First-principles data

Within GGA-PBEsol, Cd1 K4 P2 [R-3m] is found to have a K0 of 18 GPa.
A Pb-for-Al substitution (Pb_Al) (site 1 of 2) in D022 vanadium trialuminide (1 in 27) was studied in HSE, where its substitutional energy equals 2.61 eV.
The (001) surface of WSTe [F-43m] (10.2 Å film) was studied in GGA-PBEsol, where its γ_surf equals 0.57 J/m2.
A neutral Pd vacancy defect (VPd) (site 3 of 3) in Pd5 Pt1 [C2/m] (36-atom cell) was studied in r²SCAN, where its density of states within about 0.4 eV of the Fermi energy equals 1.618 states/eV per atom.
Within TM, a P-for-Zn substitution (PZn) in ilmenite-type zinc tin trioxide [R-3] (25% P) is found to have a net spin magnetisation per cell of 0.967 μ_B and a highest spin magnetic moment among all atomic sites of 0.326 μ_B.
Within HSE, a neutral Ga antisite on the Al site (GaAl) (site 1 of 2) in Al2 As6 Ga1 In3 [Cm] (36-atom cell, from the pure elements) (remark: doubtful: it includes the strain energy of another functional's geometry) is found to have an E_form of 0.35 eV.
Within GGA-PBEsol, the (110) face of Cr1 V1 [Imma] (7.0 Å film) is found to have a γ_surf of 3.46 J/m2.
Within sX-LDA, PbZrF6 [Cmme] is found to have a calculated band gap Eg of 6.42 eV.
Within rMGGAC, a Sb-for-Bi substitution (SbBi) in bismuth oxytelluride [I4/mmm] (25% Sb) is found to have a calculated largest spacing between adjacent energy levels near the Fermi level of 0.512 eV and a calculated ε(lowest unoccupied) − ε(highest occupied) of 0.512 eV.
scandium orthoaluminate [P2_1/m] was studied in mTASK, where its me* equals 3.23 m_e.
Within r2SCAN+D3(BJ), a Te-for-vanadium substitution (Te_V) in 1T-vanadium(IV) sulfide (25% Te) is found to have a density of states within about 0.4 eV of the Fermi energy of 0.338 states/eV per atom, a spin polarisation near the Fermi level of 80.76 %, a net spin magnetisation per cell of 3.001 μ_B and a highest spin magnetic moment among all atomic sites of 1.284 μ_B.
In experiments on GaSe (phase not stated), the ionisation energy is 5.4 eV. An isolated sheet of γ′-gallium(II) selenide (1 layer) was studied in HSE12s, where its ionisation energy equals 6.38 eV.
A neutral Ti-on-Al antisite in Ti2MoAlC2 [P63mc] (48-atom cell, from the pure elements) was studied in PET-MAD-S 1.6 (machine-learned potential), where its E_form equals 0.52 eV.
Within PBE0-1/3, a Se-for-Br substitution (SeBr) (2-fold site) in caesium tribromide [R-3m] (1 in 24) is found to have a net spin magnetisation per cell of 1 μ_B and a highest spin magnetic moment among all atomic sites of 0.509 μ_B.
Within r²SCAN, S substituting for Te (next to 3 Hf) in Hf2TaSe4Te2 [P3m1] (1 in 8) is found to have a density of states within about 0.4 eV of the Fermi energy of 0.294 states/eV per atom.
Within r²SCAN, the (10-10) face of Ag1 In1 [P6/mmm] (13.1 Å film) is found to have a mean nearest-neighbor separation of 2.865 Å, a slab thickness between the outermost nuclei of 10.99 Å and a separation of the closest pair of atoms of 2.832 Å.